Compound; Space group; Case; Functional; Remark; Result
Ga4Zr8CN3; P-3m1; neutral Zr monovacancy (site 4 of 4), 48-atom simulation cell; r2SCAN+D3(BJ); -; density of states within about 0.4 eV of the Fermi energy 0.343 states/eV per atom
VSc3O6; R-3; Zr incorporated on the Sc sublattice, 16.7% Zr doping; OFR2; -; "total magnetization of the cell 5 μB; maximum site-projected spin moment 2.287 μB"
Ni5In3; Cmmm; -; GAM; -; computed Eg 0.00 eV
CdBeSe2; Pna2_1; Bi incorporated on the Se sublattice (site 1 of 2), 1/16 substitution; DFT-PBEsol; -; "total magnetization of the cell 1 μB; maximum site-projected spin moment 0.171 μB"
CaZnSi; P63/mmc; neutral Si vacancy, 54-atom cell; hybrid DFT (HSE06); -; density of states within about 0.4 eV of the Fermi energy 0.263 states/eV per atom
Ag2ZnSnS4; I-42m; -; SG4; -; "computed widest DOS gap near the Fermi level EF 0.265 eV; computed E_gap (HOMO-LUMO) 0.265 eV"
Pt3Nb2; C2/m; Fe incorporated on the Pt sublattice (next to 8 Nb and 4 Pt), 1/21 substitution; r2SCAN+rVV10; doubtful: it includes the strain energy of another functional's geometry; substitution energy E_sub 2.26 eV
Zn2BeSTe2; P6_3mc; (10-10) surface, thickness t = 10.4 Å; PBEsol+D3; -; computed Eg 1.27 eV
ZrNb2Pt; Ama2; -; r2SCAN-L; -; density of states within about 0.4 eV of the Fermi energy 0.817 states/eV per atom
Fe2P2O7; C2/m; Si incorporated on the P sublattice, 1/6 substitution; DFT-PBEsol; doubtful: the cells may differ in a second way, such as a distortion that only some of them made, so their differences needn't come from the stated change; substitution energy E_sub -1.76 eV
Bi4Sc4Te3Se; I4mm; -; r2SCAN+SOC; doubtful: it includes the strain energy of another functional's geometry; formation energy from the elements -0.85 eV per atom
CaO2; Immm; -; HISS; -; atomic volume 12.6 A^3/atom